Computed values

- anatase TiO2(001) bearing 4.7 terminal OH groups per nm², after uptake of 6.2 HF per nm², lateral cell area of 1.28 nm²: r2SCAN+rVV10 (remark: a rebuilt layer, which a real surface needn't reach) vacuum level shift relative to the unmodified surface, referenced to the electrostatic potential deep in the slab -0.49 eV
- the gas-phase dissociation Cu(acac)(OH2)⁻ (in loosely held pieces) → Cu(OH2) + acac⁻, acac: acetylacetonato: ωB97M-V//ωB97X-D3(BJ) (remark: not checked against measurements) dissociation energy D_0 1.27 eV
- gaseous TaOCl3: PBE0-D3(BJ) d(Ta-O), centre to ligand 1.695 Å, d(Ta-Cl), centre to ligand 2.271 Å, intrinsic atomic orbital (IAO) charge of the central Ta atom 1.44 e, QTAIM atomic charge q(Ta) at the central atom 2.58 e
- amorphous In-Zn oxide (In:Zn = 1:1), O atom (bonded to 1 In and 3 Zn; 3.08 Å from the defect) at an O vacancy holding one H (charge +1; as H on metal; the missing O was bonded to 3 In and 1 Zn; nearest metals Zn at 1.9 Å, In at 2.2 Å, In at 2.6 Å, In at 2.7 Å and Zn at 2.7 Å): r²SCAN (remark: not checked against measurements; a learned potential made the glass; without the cell's charged background, about 0.2 eV higher per unit of positive charge; with the core hole its sign may differ) ΔEB(O 1s, initial state) with respect to the pristine-film O average -0.28 eV, initial-state oxygen 1s core-electron binding energy minus that of the same atom without the defect -0.03 eV
- an intermediate of the gas-phase ligand exchange ScBr3 + BH3 → ScHBr2 + BH2Br, singlet, with both the old and the new bonds: r2SCAN-D4//ωB97X-D3(BJ) (remark: not checked against measurements) relative enthalpy ΔH at 298 K (isolated reactants taken as zero) -125.3 kJ/mol
- iridium (Ir) (Fm-3m, No. 225), isolated 3.11 nm thick (111) slab, slab of 14 atomic layers, ordered H adlayer (7.8 atoms/nm²) on the top surface: PBEsol on rescaled r2SCAN geometries (remark: not checked against measurements) E_ads per H atom (vs. ½ H2, negative = exothermic, ZPE excluded) -0.60 eV
- an isolated pair of neutral Sc and Mn atoms, lowest electronic state found, head-on collision, by centre-of-mass energy: scalar-relativistic CCSD(T) (remark: not checked against measurements; less sure, as one determinant describes the pair poorly) minimum approach distance at an energy of 3 eV 1.594 Å, minimum approach distance at an energy of 10 eV 1.338 Å
- bixbyite In2O3 (Ia-3), interstitial F, charge 0, spin 1/2, about C1 symmetry, nucleus: In with 6 O at 2.11 to 2.24 Å, 4.64 Å from the atom with the most spin: HSE06 NQCC of ¹¹⁵In 113 MHz, EFG asymmetry parameter η 0.89, site spin magnetisation (Voronoi-cell integration) 0.000 electrons, s-projected spin magnetization within the atom's PAW sphere -0.001 electrons, d-projected spin magnetization within the atom's PAW sphere 0.001 electrons
- thermal ALD of RhAl on Al/Rh-terminated RhAl(110) from Rh(acac)(CO)2, then Al(CH3)3, doses: 10 Pa for 2 s then 100 Pa for 10 s, with 5 s purges, acac: acetylacetonate: a mean-field microkinetic model on optB88-vdW//rev-vdW-DF2 (worse than guessing on published processes) (remark: this model missed its lab check; the model has no sink for the precursor's carbon, so any that stays limits growth; saturation is unsure, as dense layers rebuild the surface; no growth of RhAl, with solid C favoured; that may be false, as this functional puts deposition too far uphill) net Al growth per cycle at 100 °C 0.00 atoms/nm², net Rh growth per cycle at 100 °C 0.00 atoms/nm²
- gas-phase dissociation ZrCpF2⁻ → ZrCpF + F⁻: ωB97M-V//ωB97X-D3(BJ) (remark: not checked against measurements) dissociation energy D_0 3.85 eV
- adsorbed CH3CH2CH2 on Mo(110): optB88-vdW//rev-vdW-DF2 (remark: the same calculation in rev-vdW-DF2 missed its lab check) energy of formation from CH4(g) and H2(g) 0.97 eV
- the first transition state in the aqueous cleavage of the Si-N bond of Si(NHSiH3)(OSiH3)(OH)-NHSiH3 (a cluster model of silicon oxynitride) by F⁻, 3 further explicit waters, etchant at 1 mol/L, associative path; at this point: Si-F forms: ωB97M-V/SMD//B3LYP-D4 Wiberg bond index (WBI) for the Si-N bond to the departing group 0.73, IAO atomic charge at the Si centre 1.82 e, intrinsic atomic orbital (IAO) charge of the departing nitrogen -1.18 e, Wiberg bond index (WBI) for the incipient Si–F bond 0.14
- the gas-phase dissociative electron attachment e⁻ + tBuNHNH2 → CH3C(CH2)(CH3)NHNH2 + H⁻, parent molecule: tert-butylhydrazine: PBE0-D3(BJ)//ωB97X-D3(BJ) (remark: not checked against measurements) 0 K thermochemical threshold energy 3.56 eV
- Ti2CN (I41/amd, No. 141), aluminum diffusion via vacancies, atomically ordered alloy, impurity substituting for titanium and paired with a vacant titanium site: r²SCAN (remark: this method missed its lab check) activation energy of diffusion at a fixed vacancy concentration 4.19 eV
- loss of Br⁻ from NiHBr on gas-phase electron attachment to leave neutral NiH: CCSD(T)//ωB97X-D3(BJ) (remark: not checked against measurements) 0 K thermochemical threshold energy -0.46 eV
- ruthenium (Ru) (P63/mmc, No. 194), Al substituting for Ru at an ⟨a⟩-type edge dislocation on the prismatic plane, 1/3⟨11-20⟩(1-100) slip system, line direction ξ = [0001], 1 defect per 8.5 Å of line length: r2SCAN on PBEsol geometries (remark: this method missed its lab check in other metals) binding energy to the dislocation (positive = attractive) 1.04 eV
- amorphous In3GaZn2O8 with an amorphous Al2O3 overlayer, O atom (bonded to 2 Al at 1.75 to 1.91 Å and 1 In at 2.21 Å; 2.5 Å from the defect's centre; 0.9 Å into the amorphous Al2O3 from the interface) at an O vacancy (charge 0; 0.1 Å into the amorphous In3GaZn2O8 from the interface) in a stack: HSE06 ΔSCF (remark: atoms' shifts narrowly missed their lab check; one small model of the interface; not converged with the cell's size) defect-induced shift in the O 1s binding energy of the same atom 0.42 eV
- Pt substituting for one Si atom at a depth of 0.5 Å in Si-terminated tetragonal MoSi2(112): rev-vdW-DF2 perpendicular height of platinum measured from the outermost atoms of the clean surface -0.07 Å, off-centre displacement of the platinum atom 0.41 Å, r(Pt–nearest Si) 2.36 Å, r(Pt–nearest Mo) 2.79 Å, net Bader charge of Pt -1.11 e, greatest distance moved by a host atom 0.51 Å
- pristine Pt(111), C atom (in C8H10O2Ru; bonded to 3 H and C; one of 2 alike) of the adsorbed product of the step Ru(dmbd)(CO)3 → Ru(dmbd)(CO)2* + CO* (dmbd = 2,3-dimethylbutadiene), adsorption density 0.94 nm⁻²: RPBE ΔSCF on r2SCAN+rVV10 geometries (remark: its lab check passed, but had no case like this; the program warned about the relaxation's electronic state; the product may have lower forms) C 1s core-level binding energy relative to EF (calibrated against one experimental peak) 284.14 eV
- ditungsten carbide (W2C) (P-31m, No. 162): r²SCAN heat of formation -0.01 eV/atom [measured: W2C (phase not stated): formation enthalpy = -6.3 kcal/mol (298 K, combustion calorimetry)]
- Ti-substituted HfO2 (monoclinic, P21/c) with a Ti cation fraction of 6.25%, -2% biaxial strain relative to the polar phase's (001) plane, lowest-energy orientation for this phase, one Hf30Ti2O64 SQS cell: r2SCAN+rVV10 (remark: not checked against measurements) energy referenced to the polar Pca21 film -41.5 meV per formula unit
- isolated slab with 8 metal-atom layers built from bulk P21/c Hf0.5Zr0.5O2 in the (011) orientation, cations ordered in alternating Hf and Zr planes, 3 H2O per surface, in-plane cell area 38 Å²: r2SCAN+rVV10 (remark: not checked against measurements; sensitive to the arrangement of H) average bond length d_avg of O coordinated to 3 metal atoms at the surface with higher E_vac 2.08 Å, average Bader charge of O bonded to 3 cations at the surface with the higher vacuum level -1.30 e, average bond length d of OH with 1 cation neighbor on the higher-vacuum-level side 2.10 Å, average net Bader charge of OH with 1 cation neighbor at the higher-vacuum-level surface -0.70 e, mean bond distance of OH bridging 2 cations on the side with the higher vacuum level 2.16 Å, average Bader charge q(OH) at sites with 2 nearest-neighbour cations on the face of higher vacuum level -0.69 e
- clean strained Si(001)-(2×1), ε∥ = −3.0%, reaction Te (adatom) + Si (top layer) → Te (top layer) + Si (adatom) (an adatom's exchange into the top layer), 2.22 nm² slab cell: r2SCAN+rVV10 (remark: not checked against measurements) activation energy 1.82 eV, Ea,rev 0.81 eV
- amorphous In-Ga-Zn oxide (In:Ga:Zn = 1:1:4), O atom (bonded to 1 In and 3 Zn; 3.81 Å from the defect) at an O vacancy (charge 0; the missing O was bonded to 4 Zn; nearest metals Zn at 1.7 Å, Zn at 1.9 Å, Zn at 1.9 Å, Zn at 3.0 Å and In at 3.4 Å): HSE06 on r2SCAN geometries (remark: such values missed their lab check; a learned potential made the glass) ¹⁷O quadrupolar coupling constant C_Q -3.10 MHz
- intermediate in the aqueous oxidation of the Si-Si bond of SiH(SiH3)2-SiH3 (a cluster model of silicon) by HO2⁻, 3 further explicit waters, etchant at 1 mol/L, multistep oxidation; at this point: with the bond whole: ωB97M-V/SMD//B3LYP-D4 Wiberg bond index (WBI) for the Si-Si bond to the departing group 0.91, IAO atomic charge at the Si centre -0.04 e, intrinsic atomic orbital (IAO) charge of the departing silicon 0.54 e
- the aqueous cleavage of the Si-N bond of Si(NH2)2F-NHSiH3 (a cluster model of silicon nitride) by HF2⁻, 3 further explicit waters, etchant at 1 mol/L, associative path: DLPNO-CCSD(T)/CBS//B3LYP-D4 plus ωB97M-V/SMD solvation (remark: this method missed its lab check) relative Gibbs energy of the pre-reactive complex (25 °C, separated reactants as zero) 26.0 kJ/mol, first transition-state free energy referenced to the reactants at infinite separation (silicon–fluorine bond formation, 25 °C) 46.0 kJ/mol, G_rel of the 1st intermediate (adduct, T = 25 °C, referenced to separated reactants) -36.3 kJ/mol, ΔG of TS2 vs. separated reactants (Si–F formation, 25 °C) 16.1 kJ/mol, Gibbs free energy of the second intermediate (adduct) relative to the separated reactants at 25 °C -12.6 kJ/mol, Gibbs energy ΔG of transition state 3 (hydrogen transfer step) with respect to infinitely separated reactants at 25 °C 8.4 kJ/mol
- fluorine incorporated in place of oxygen in an amorphous oxide of In, Ga and Zn in the atomic ratio 5:1:3, mean over sites, EF = E_CBM, vs. ½F2 and ½O2: DD-PBE0 (remark: a learned potential made the glass; not checked against measurements; some sites trap no further electrons; some of its traps are shallow in r2SCAN, and may ionise in a larger cell) formation energy in charge state -1 0.58 eV
- atomic H adsorbed on Si(100)-(2×1), with one NH2 and one H on each dimer, and every NH2 on the same side of the row, 0.85/nm² coverage: r2SCAN+rVV10 (remark: a self-trapped state could be lower; the gap nearly closes, so it's sensitive to the cell and method) length of the shortest adsorbate-to-surface H-N bond 1.02 Å
- isolated neutral B–K diatomic system, classical trajectories on the repulsive branch of the lowest potential curve found, at the stated c.m. energy: scalar-relativistic CCSD(T) (remark: not checked against measurements) transport cross section at 100 eV 2.07 Å², transport cross section at 300 eV 1.05 Å², transport cross section at 1000 eV 0.404 Å², transport cross section at 3000 eV 0.150 Å²
- bare (0001)-oriented β-Si3N4 surface, band of the antisymmetric deformation of CH3 bonded to C (mixed with the antisymmetric deformation of CH3 bonded to N; scissor of CH2 bonded to C and N; 10 modes per cell) at the reacting site after the step Hf(NEtMe)4 → Hf(NEtMe)3* + NEtMe*, lateral cell size 1.5 nm²: r2SCAN+rVV10 (remark: such values missed their lab check in r2SCAN+rVV10; the product may have lower forms) harmonic wave number of the lowest-energy mode in the band 1441 cm⁻¹, upper end of the band's harmonic frequency range 1496 cm⁻¹, harmonic wavenumber ν̃ probed by a surface-normal electric field 1476 cm⁻¹, harmonic IR band position for light polarized parallel to the surface 1460 cm⁻¹
- the gas-phase dissociative electron attachment e⁻ + AlMe2(Me-amd) → AlMe2⁻ + Me-amd, Me-amd: N,N'-dimethylacetamidinato: r2SCAN-D4//ωB97X-D3(BJ) (remark: not checked against measurements) 0 K thermochemical threshold energy 4.16 eV
- a-Ta2O5 slab with 4.7 surface OH per nm², MoO2Cl2 adsorbed on a full inhibitor layer of butylphosphonic acid (bound by BuPO3H2 + OH* → PC4H10O3* + H2O; 4.7 per nm²), 1.27 nm² supercell, gas pressure 10 Pa: transition-state theory on ωB97M-V//r2SCAN+rVV10 (remark: not checked against measurements; one patch of a glass that a learned potential made; the slab has a lower form; with estimated vibrations) log10 of the equilibrium fractional coverage by the intact molecule at 400 °C, ignoring reactions -9.3